First-principles data

| Formula | Space group | System | Theory | Remark | Result |
|---|---|---|---|---|---|
| InP (F-43m) with Mg on 1.56% of the In sites (3.1×10²⁰ cm⁻³) | - | periodic array of neutral dopants, at the undoped r2SCAN+rVV10 lattice, no spin-orbit coupling | LAK on r2SCAN geometries | the same calculation in HSE06 missed its lab check | calculated change in the band gap on doping (between the host-like band edges) 0.014 eV |
| InGaZnO4 | P2/m | Li on Zn's site next to Mg on Zn's site, Ga and Zn ordered in rows, charge -1 | r2SCAN | such values missed their lab check | initial-state O 1s binding-energy shift from the perfect crystal (one atom 1.4 Å from the defect's centre) -0.85 eV; initial-state O 1s binding-energy shift from the perfect crystal (one atom 1.6 Å from the defect's centre) -0.97 eV; initial-state O 1s binding-energy shift from the perfect crystal (mean over 2 atoms 2.7 Å from the defect's centre) -0.81 eV; initial-state O 1s binding-energy shift from the perfect crystal (mean over 2 atoms 2.8 Å from the defect's centre) -0.60 eV; initial-state O 1s binding-energy shift from the perfect crystal (one atom 3.3 Å from the defect's centre) -0.79 eV; initial-state O 1s binding-energy shift from the perfect crystal (one atom 3.4 Å from the defect's centre) -0.54 eV |
| the reaction CCHC* → CHC* + C* on Ru(0001) precovered with 3.9 O per nm² | - | 1.02 nm² cell | r2SCAN+rVV10//rev-vdW-DF2 | the same calculation in rev-vdW-DF2 missed its lab check on clean surfaces' barriers; the barrier may be too high, as the path starts above the reactants' lowest state | activation barrier from the adsorbed reactant 1.44 eV; reverse activation barrier from the separately adsorbed products 1.00 eV; energy of the transition state less that on the clean surface, both relative to the gas 1.24 eV |
| Si (001) (2×1 phase, H-capped elsewhere) | - | band of the Si-Ge stretch of GeH3 bonded to Si (mixed with the motion of the slab's own bonds; 2 modes per cell) at the reacting site after the step Ge2H6(g) → GeH3* + GeH3* (at the two atoms of one dimer (bare Si and bare Si)), 2.4 nm² cell | rev-vdW-DF2 | the product may have lower forms | mean length of the stretching bonds 2.390 Å |